DFT results

| formula | space group | system | functional | calculated electronic band gap [eV] |
|---|---|---|---|---|
| Zn₂AgI₅ | P1 | at 1.5 GPa | DSH | 4.04 |